DFT results

1. Sc2O2Se in I4/mmm, at 15 GPa: GGA-PBEsol calculated minimum direct band gap 2.060 eV